First-principles data

indium arsenide (InAs) (space group F-43m) (in tension along [211], other stresses relaxed) was studied in r²SCAN, where its volume change at 15% tensile strain equals 7.4 %, its volume change at 17.5% tensile strain equals 8.8 %, its volume change at 20% tensile strain equals 10.3 %, its volume change at 21.2% tensile strain equals 11.0 % and its volume change at 22.5% tensile strain equals 12.3 %.

cadmium telluride (CdTe) (space group F-43m) (in shear on (110) along [1-10], other stresses relaxed) was studied in r²SCAN, where its volume strain εV under 21% applied shear strain equals -1.6 %, its volume strain εV under 24.5% applied shear strain equals -2.2 %, its volume strain εV under 28% applied shear strain equals -3.0 %, its volume strain εV under 31.5% applied shear strain equals -3.9 %, its volume strain εV under 35% applied shear strain equals -5.0 % and its volume strain εV under 38.5% applied shear strain equals -6.1 %.

Within r²SCAN, an ordered substitutional alloy with Se occupying 1/16 of the Ru sites in ruthenium (Ru) (space group P6_3/mmc) (neutral Ru15Se cell of symmetry Pm, in tension along [0001], other stresses relaxed) (remark: run without spin, though a magnetic state lies lower at the highest stress; the cell distorts with no load, and only one orientation of that was followed) is found to have a volume change at 11.2% tensile strain of 6.6 % and a volume change at 12.5% tensile strain of 7.3 %.

An ordered substitutional alloy with W occupying 1/16 of the Mo sites in molybdenum (Mo) (space group Im-3m) (neutral Mo15W cell of symmetry Pm-3m, in tension along [100], other stresses relaxed) was studied in r²SCAN, where its volume change at 15% tensile strain equals 5.7 %.